SrHfCu10 in Pmmm by r2SCAN → spectral width of the hyperbolic regime 0.00 eV, mean ε2 over 800–2500 nm (interband only, no Drude term) 45
Mg2AuGa2 in C2/m by r2SCAN → spectral width of the hyperbolic regime 0.00 eV, mean ε2 over 800–2500 nm (interband only, no Drude term) 41
Ni2RuAl3 in P4/mmm by r2SCAN → spectral width of the hyperbolic regime 0.00 eV, mean ε2 over 800–2500 nm (interband only, no Drude term) 27
Ti4MoCu in P4/mmm by r2SCAN → spectral width of the hyperbolic regime 0.00 eV, mean ε2 over 800–2500 nm (interband only, no Drude term) 40
Sn3SbTe2 in Immm by r²SCAN+rVV10 → spectral width of the hyperbolic regime 0.13 eV, mean ε2 over 800–2500 nm (interband only, no Drude term) 41
Sr2Ni2Zn3 in C2/m by r2SCAN → spectral width of the hyperbolic regime 0.00 eV, mean ε2 over 800–2500 nm (interband only, no Drude term) 38
La3Au2Ga3 in Cmcm by r2SCAN → spectral width of the hyperbolic regime 0.00 eV, mean ε2 over 800–2500 nm (interband only, no Drude term) 36
Sr2LaIr9 in R-3m by r2SCAN → spectral width of the hyperbolic regime 0.00 eV, mean ε2 over 800–2500 nm (interband only, no Drude term) 60
BaNiPdSb2 in I-4m2 by r2SCAN → spectral width of the hyperbolic regime 0.00 eV, mean ε2 over 800–2500 nm (interband only, no Drude term) 16
Ba2Sr2Ga3 in C2/m by r2SCAN → spectral width of the hyperbolic regime 0.00 eV, mean ε2 over 800–2500 nm (interband only, no Drude term) 29
CaY2MgAu4 in R-3m by r2SCAN → spectral width of the hyperbolic regime 0.00 eV, mean ε2 over 800–2500 nm (interband only, no Drude term) 34
Ni5IrGa6 in C2/m by r2SCAN → spectral width of the hyperbolic regime 0.00 eV, mean ε2 over 800–2500 nm (interband only, no Drude term) 29
La2ScAu4Al3 in P-4m2 by r2SCAN → spectral width of the hyperbolic regime 0.00 eV, mean ε2 over 800–2500 nm (interband only, no Drude term) 36
CaMg3Au in P21/m by r2SCAN → spectral width of the hyperbolic regime 0.00 eV, mean ε2 over 800–2500 nm (interband only, no Drude term) 47
Ti3CO in C2/c by r2SCAN → spectral width of the hyperbolic regime 0.00 eV, mean ε2 over 800–2500 nm (interband only, no Drude term) 41
La2Pd4AlSn in P-3m1 by r2SCAN → spectral width of the hyperbolic regime 0.00 eV, mean ε2 over 800–2500 nm (interband only, no Drude term) 26